Calculated properties

DFT-r2SCAN predicts that an O vacancy with added H near the interface of orthorhombic Hf0.5Zr0.5O2(100) on amorphous SiO2 (0.7 Å into the orthorhombic Hf0.5Zr0.5O2 from interface 1) (remark: one site in one model; the passivant doesn't stay bonded at the defect; its depth differs with its charge; not checked against measurements) has an energy gain on capture of a free H atom (positive if bound) without change of the charge state +2 of 1.20 eV.
HISS gives a Si dangling bond (backed by three C) with added H near the interface of SiO2 on 4H-SiC(11-20) (0.8 Å into the 4H-SiC from interface 2) (remark: one site in one model; a lower structure may be missing; the same calculation in HSE06 missed its lab check) an energy gain on capture of a free H atom (positive if bound) without change of the charge state 0 of 3.76 eV, a H binding energy Eb (vs. free atom, positive = bound, EF at the 4H-SiC VBM) of 1.77 eV, a binding energy relative to an isolated H atom with the Fermi level at midgap of 4H-SiC (positive = bound) of 3.61 eV and an Eb vs. free H atom (EF = Ec of 4H-SiC, > 0 if bound) of 3.51 eV.
r²SCAN+rVV10 gives an O DB (two Hf backbonds) + H near the a-HfO₂/ML-WSe₂ interface (1.5 Å into the amorphous HfO2 from interface 1) (remark: one site in one model; a lower structure may be missing; not checked against measurements) a binding energy (positive if bound) relative to a free H atom (Fermi level at the VBM of monolayer WSe2) of 3.67 eV, a binding energy (positive if bound) relative to a free H atom (Fermi level at mid-gap of monolayer WSe2) of 2.96 eV and a binding energy (positive if bound) relative to a free H atom (Fermi level at the CBM of monolayer WSe2) of 2.26 eV.
HISS gives substitutional Al on an Ga site with added H near the amorphous SiO₂/amorphous InGaZnO₄ interface (0.3 Å into the amorphous InGaZnO4 from interface 1) (remark: one site in one model; not checked against measurements) a binding energy of H relative to a free H atom (positive if bound), Fermi level at the VBM of amorphous InGaZnO₄ of 6.30 eV, a hydrogen binding energy (positive when bound, relative to the free atom) for a midgap Fermi level in amorphous InGaZnO₄ of 4.53 eV and a binding energy Eb referenced to an isolated H atom, positive for a bound state, for the Fermi level at the conduction band minimum of amorphous InGaZnO₄ of 2.75 eV.
DFT-r2SCAN gives missing In atom with H added, near the boundary of amorphous Al₂O₃ on amorphous In₃GaZn₂O₈ (2.3 Å into the amorphous In3GaZn2O8 from interface 1) (remark: one site in one model; the defect moves or rebonds away from this site; the passivant doesn't stay bonded at the defect; not checked against measurements) an energy gain on capture of a free H atom (positive if bound) without change of the charge state +1 of 4.82 eV.
DFT-r2SCAN predicts that a Si dangling bond (backed by three Si, a centre of the Pb family) with added H near the interface of SiO₂ on pseudomorphic Si₀.₇₅Ge₀.₂₅(110) with the in-plane lattice constant of Si (0.8 Å into the Si0.75Ge0.25 from interface 2) (remark: one site in one model; a lower structure may be missing; the same calculation in HSE06 missed its lab check) has an energy gain on capture of a free H atom (positive if bound) without change of the charge state 0 of 3.37 eV, a binding energy relative to an isolated H atom (positive if bound) with the Fermi level at the valence band maximum of Si₀.₇₅Ge₀.₂₅ of 3.37 eV, a binding energy relative to an isolated H atom with the Fermi level at midgap of Si₀.₇₅Ge₀.₂₅ (positive = bound) of 3.37 eV and a H binding energy relative to the gas-phase atom (positive when bound, electron chemical potential at the Si₀.₇₅Ge₀.₂₅ CBM) of 3.37 eV.
DFT-HSE06 gives missing O atom with H added, near the boundary of amorphous HfO₂ on amorphous InGaZnO₄ (1.1 Å into the amorphous HfO2 from interface 1) (remark: one site in one model; a nearby site is lower; a lower state of another sort isn't counted; a lower structure may be missing; the passivant doesn't stay bonded at the defect; includes a wider rearrangement of the stack; not checked against measurements) a binding energy of H relative to a free H atom (positive if bound), Fermi level at the VBM of amorphous InGaZnO₄ of 7.89 eV, a hydrogen binding energy (positive when bound, relative to the free atom) for a midgap Fermi level in amorphous InGaZnO₄ of 6.57 eV and a binding energy Eb referenced to an isolated H atom, positive for a bound state, for the Fermi level at the conduction band minimum of amorphous InGaZnO₄ of 5.26 eV.
DFT-HSE06 gives an O vacancy with added H near the interface of SiO2 on Si(001) (model 2) (0.8 Å into the Si from interface 1) (remark: one site in one model; not checked against measurements) an energy required to remove H as a free atom with EF at the top of the Si valence band of 2.13 eV.
DFT-HSE06 predicts that substitutional N on an O site with added H near the amorphous HfO₂/amorphous In₃GaZn₂O₈ interface (6.4 Å into the amorphous In3GaZn2O8 from interface 1) (remark: one site in one model; includes a wider rearrangement of the stack; not checked against measurements) has an energy gain on capture of a free H atom (positive if bound) without change of the charge state +2 of 3.14 eV.
HISS gives Cl on S's site with added H near the interface of amorphous HfO2 on monolayer MoS2 (1.3 Å into the monolayer MoS2 from interface 1) (remark: one site in one model; includes a wider rearrangement of the stack; a broken-symmetry spin state; its depth differs with its charge; not checked against measurements) an energy gain on capture of a free H atom (positive if bound) without change of the charge state -2 of 1.75 eV.
DFT-HSE06 gives an N dangling bond (backed by three Ga) with added H near the interface of SiO2 on the polar faces of GaN (1.1 Å into the GaN from interface 2, the N face, (000-1), of GaN against SiO2) (remark: one site in one model; a lower structure may be missing; not checked against measurements) an energy gain on capture of a free H atom (positive if bound) without change of the charge state 0 of 4.97 eV, a binding energy relative to an isolated H atom (positive if bound) with the Fermi level at the valence band maximum of GaN of 4.97 eV, a binding energy relative to an isolated H atom with the Fermi level at midgap of GaN (positive = bound) of 4.97 eV and a H binding energy relative to the gas-phase atom (positive when bound, electron chemical potential at the GaN CBM) of 3.48 eV.
DFT-r2SCAN predicts that an O vacancy–H complex near the amorphous Al₂O₃/bixbyite In₂O₃(001) interface (7.3 Å into the bixbyite In2O3 from interface 1) (remark: one site in one model; the passivant doesn't stay bonded at the defect; not checked against measurements) has an energy gain on capture of a free H atom (positive if bound) without change of the charge state +2 of 1.89 eV.
HISS predicts that substitutional Sn on an In site with added H near the amorphous HfO₂/amorphous In₂O₃ interface (0.3 Å into the amorphous In2O3 from interface 1) (remark: one site in one model; not checked against measurements) has an energy gain on capture of a free H atom (positive if bound) without change of the charge state +1 of 1.47 eV.
DFT-HSE06 gives H added to a Ga vacancy near the interface of amorphous Al₂O₃ on amorphous InGa₃Zn₂O₈ (2.2 Å into the amorphous InGa3Zn2O8 from interface 1) (remark: one site in one model; the defect moves or rebonds away from this site; not checked against measurements) an energy gain on capture of a free H atom (positive if bound) without change of the charge state -2 of 4.87 eV and a binding energy Eb referenced to an isolated H atom, positive for a bound state, for the Fermi level at the conduction band minimum of amorphous InGa₃Zn₂O₈ of 3.49 eV.
DFT-r2SCAN predicts that the H-decorated N dangling bond at an Si–N–Si site close to the Si₃N₄-on-Si(001) interface (4.4 Å into the amorphous Si3N4 from interface 1) (remark: one site in one model; a lower structure may be missing; not checked against measurements) has an energy required to remove H as a free atom with EF at the top of the Si valence band of 4.22 eV, an Eb vs. free H atom (EF at Si midgap, positive if bound) of 3.84 eV and a binding energy relative to an isolated H atom with the Fermi level at the Si conduction band minimum (positive = bound) of 3.46 eV.
DFT-HSE06 predicts that missing O atom with H added, near the boundary of amorphous HfO₂ on amorphous InGa₃Zn₂O₈ (1.4 Å into the amorphous InGa3Zn2O8 from interface 1) (remark: one site in one model; includes a wider rearrangement of the stack; a lower structure may be missing; the passivant doesn't stay bonded at the defect; its depth differs with its charge; not checked against measurements) has a binding energy of H relative to a free H atom (positive if bound), Fermi level at the VBM of amorphous InGa₃Zn₂O₈ of 5.45 eV, a hydrogen binding energy (positive when bound, relative to the free atom) for a midgap Fermi level in amorphous InGa₃Zn₂O₈ of 4.02 eV and a binding energy Eb referenced to an isolated H atom, positive for a bound state, for the Fermi level at the conduction band minimum of amorphous InGa₃Zn₂O₈ of 2.59 eV.
DFT-r2SCAN gives Si on Ga's site with added H near the interface of amorphous Al2O3 on amorphous InGaZnO4 (2.1 Å into the amorphous InGaZnO4 from interface 1) (remark: one site in one model; not checked against measurements) a binding energy of H relative to a free H atom (positive if bound), Fermi level at the VBM of amorphous InGaZnO₄ of 5.17 eV, a hydrogen binding energy (positive when bound, relative to the free atom) for a midgap Fermi level in amorphous InGaZnO₄ of 4.42 eV and a binding energy Eb referenced to an isolated H atom, positive for a bound state, for the Fermi level at the conduction band minimum of amorphous InGaZnO₄ of 3.66 eV.
DFT-HSE06 predicts that missing O atom with H added, near the boundary of amorphous HfO₂ on amorphous InGaZn₄O₇ (1.0 Å into the amorphous HfO2 from interface 1) (remark: one site in one model; the defect moves or rebonds away from this site; a lower structure may be missing; the passivant doesn't stay bonded at the defect; includes a wider rearrangement of the stack; its depth differs with its charge; not checked against measurements) has a binding energy of H relative to a free H atom (positive if bound), Fermi level at the VBM of amorphous InGaZn₄O₇ of 5.13 eV, a hydrogen binding energy (positive when bound, relative to the free atom) for a midgap Fermi level in amorphous InGaZn₄O₇ of 3.89 eV and a binding energy Eb referenced to an isolated H atom, positive for a bound state, for the Fermi level at the conduction band minimum of amorphous InGaZn₄O₇ of 2.65 eV.
HISS gives trivalent Si (bonded to one Ge, one O and one Si) with added H near the interface of the HfO₂/SiO₂ gate dielectric with strained Si₀.₅Ge₀.₅(001) lattice-matched to Si (0.4 Å into the Si0.5Ge0.5 from interface 4, the lower (001) face of Si0.5Ge0.5 against SiO2) (remark: one site in one model; a lower structure may be missing; the same calculation in HSE06 missed its lab check) an energy gain on capture of a free H atom (positive if bound) without change of the charge state 0 of 3.71 eV, a binding energy relative to an isolated H atom (positive if bound) with the Fermi level at the valence band maximum of Si₀.₅Ge₀.₅ of 3.71 eV, a binding energy relative to an isolated H atom with the Fermi level at midgap of Si₀.₅Ge₀.₅ (positive = bound) of 3.71 eV and a H binding energy relative to the gas-phase atom (positive when bound, electron chemical potential at the Si₀.₅Ge₀.₅ CBM) of 3.57 eV.
HISS gives substitutional Al on an Zn site with added H near the amorphous Al₂O₃/amorphous InGaZn₄O₇ interface (0.1 Å into the amorphous InGaZn4O7 from interface 1) (remark: one site in one model; the passivant doesn't stay bonded at the defect; its depth differs with its charge; not checked against measurements) a binding energy of H relative to a free H atom (positive if bound), Fermi level at the VBM of amorphous InGaZn₄O₇ of 5.62 eV, a hydrogen binding energy (positive when bound, relative to the free atom) for a midgap Fermi level in amorphous InGaZn₄O₇ of 3.92 eV and a binding energy Eb referenced to an isolated H atom, positive for a bound state, for the Fermi level at the conduction band minimum of amorphous InGaZn₄O₇ of 2.22 eV.
DFT-HSE06 gives an N dangling bond (backed by two Si and one Ga) with added H near the interface of Si3N4 on the polar faces of GaN (1.4 Å into the amorphous Si3N4 from interface 1, the Ga face, (0001), of GaN against Si3N4) (remark: one site in one model; a lower structure may be missing; not checked against measurements) an energy gain on capture of a free H atom (positive if bound) without change of the charge state 0 of 4.96 eV, a binding energy relative to an isolated H atom (positive if bound) with the Fermi level at the valence band maximum of GaN of 4.96 eV, a binding energy relative to an isolated H atom with the Fermi level at midgap of GaN (positive = bound) of 3.96 eV and a H binding energy relative to the gas-phase atom (positive when bound, electron chemical potential at the GaN CBM) of 2.35 eV.
DFT-HSE06 predicts that an N dangling bond (backed by two Si) with added H near the interface of SiO2 on Si3N4 (model 2) (1.2 Å into the amorphous Si3N4 from interface 2) (remark: one site in one model; a lower structure may be missing; not checked against measurements) has an energy gain on capture of a free H atom (positive if bound) without change of the charge state +1 of 3.34 eV, an energy gain on capture of a free H atom (positive if bound) without change of the charge state 0 of 5.04 eV, a binding energy of H relative to a free H atom (positive if bound), Fermi level at the VBM of amorphous Si₃N₄ of 4.94 eV, a hydrogen binding energy (positive when bound, relative to the free atom) for a midgap Fermi level in amorphous Si₃N₄ of 4.38 eV and a binding energy Eb referenced to an isolated H atom, positive for a bound state, for the Fermi level at the conduction band minimum of amorphous Si₃N₄ of 2.16 eV.
DFT-HSE06 predicts that N on Si's site with added H near the interface of pseudomorphic Si0.75Ge0.25 on Si(001) (3.7 Å into the Si from interface 1) (remark: one site in one model; not checked against measurements) has an energy gain on capture of a free H atom (positive if bound) without change of the charge state 0 of 2.93 eV, a binding energy relative to an isolated H atom (positive if bound) with the Fermi level at the valence band maximum of Si₀.₇₅Ge₀.₂₅ of 2.76 eV, a binding energy relative to an isolated H atom with the Fermi level at midgap of Si₀.₇₅Ge₀.₂₅ (positive = bound) of 2.93 eV and a H binding energy relative to the gas-phase atom (positive when bound, electron chemical potential at the Si₀.₇₅Ge₀.₂₅ CBM) of 2.64 eV.
DFT-HSE06 gives an O vacancy with added H near the interface of amorphous Al2O3 on amorphous SiO2 (0.6 Å into the amorphous Al2O3 from interface 1) (remark: one site in one model; not checked against measurements) an energy gain on capture of a free H atom (positive if bound) without change of the charge state 0 of 1.30 eV.
DFT-r2SCAN predicts that a trivalent germanium center (three Ge-Ge back bonds) plus added hydrogen near the (001) Ge/SiO₂ boundary (0.7 Å into the Ge from interface 1) (remark: one site in one model; a lower structure may be missing; not checked against measurements) has an energy gain on capture of a free H atom (positive if bound) without change of the charge state 0 of 3.13 eV, an energy required to remove H as a free atom with EF at the top of the Ge valence band of 2.87 eV, an Eb vs. free H atom (EF at Ge midgap, positive if bound) of 2.74 eV and a binding energy relative to an isolated H atom with the Fermi level at the Ge conduction band minimum (positive = bound) of 2.61 eV.